Simulation summary

Ti2VGe6 (space group C222), neutral point defect Va_{Ti}, 36-atom cell, chemical potentials of the pure elements / hybrid DFT (HSE06) (remark: doubtful: it includes the strain energy of another functional's geometry) / E_form: 3.38 eV
ordered Hf0.5Zr0.5Zn2 (space group F-43m), neutral point defect Zn_{Zr}, 24-atom cell, chemical potentials of the pure elements / LAK (remark: doubtful: it includes the strain energy of another functional's geometry) / E_form: 0.36 eV
In2Ga3As4Sb (space group Cm), neutral Ga vacancy (next to 2 As and 2 Sb), 30-atom cell, from the pure elements / optB86b-vdW (remark: doubtful: it includes the strain energy of another functional's geometry) / E_form: 2.20 eV
HfZr2NbZn8 (space group Cm), neutral Zr vacancy (next to 1 Hf, 12 Zn and 3 Zr), 36-atom cell, from the pure elements / vdW-DF3-opt2 (remark: doubtful: it includes the strain energy of another functional's geometry) / E_form: 1.79 eV
Ba2LaYSe4 (space group P2/m), neutral Y-on-Ba antisite (site 1 of 2), 32-atom cell, from the pure elements / DFT-PBEsol / E_form: 1.40 eV
ordered In0.8Ga0.2P0.4As0.6 (space group P1), neutral point defect Va_{P} (next to 1 Ga and 3 In), 30-atom cell, chemical potentials of the pure elements / DFT-PBEsol / E_form: 2.50 eV
ZrTaIr6 (space group P4/mmm), neutral point defect Ir_{Zr}, 32-atom cell, chemical potentials of the pure elements / DFT-PBEsol / E_form: 4.00 eV
WC-type ZrSe, neutral point defect Se_{Zr}, 54-atom cell, Se-rich growth conditions / BEEF-vdW (remark: doubtful: it includes the strain energy of another functional's geometry) / E_form: 1.52 eV
Ca2Pt3AlGe4 (space group P-4m2), neutral Ca vacancy, 30-atom cell, from the pure elements / hybrid DFT (HSE06) (remark: doubtful: it includes the strain energy of another functional's geometry) / E_form: 3.71 eV
CdPtRh2O6 (space group Cmmm), neutral point defect Va_{Rh}, 30-atom cell, chemical potentials of the pure elements / DFT (r2SCAN) / E_form: 5.08 eV
NbW3S3Se5 (space group Cm), neutral point defect Va_{W} (site 1 of 3), 24-atom cell, chemical potentials of the pure elements / HSE06+D3(BJ) (remark: doubtful: it includes the strain energy of another functional's geometry) / E_form: 5.85 eV
CaYRh2 (space group P4/mmm), neutral point defect Va_{Ca}, 32-atom cell, chemical potentials of the pure elements / hybrid DFT (HSE06) (remark: doubtful: it includes the strain energy of another functional's geometry) / E_form: 3.13 eV
AgSnF6 (space group P-1), neutral point defect Va_{Ag}, 32-atom cell, chemical potentials of the pure elements / DFT-PBEsol / E_form: 3.47 eV
Pd15AgSn4 (space group P4/mmm), neutral point defect Va_{Sn} (site 1 of 2), 40-atom cell, chemical potentials of the pure elements / DFT (r2SCAN) / E_form: 3.26 eV
SnPtSe4 (space group P-3m1), neutral Sn-on-Se antisite (site 1 of 4), 48-atom cell, from the pure elements / HSE06+D3(BJ) (remark: doubtful: it includes the strain energy of another functional's geometry) / E_form: 0.43 eV
RuNi3Si8 (space group Fmmm), neutral point defect Va_{Si} (site 1 of 2), 24-atom cell, chemical potentials of the pure elements / DFT (r2SCAN) / E_form: 1.78 eV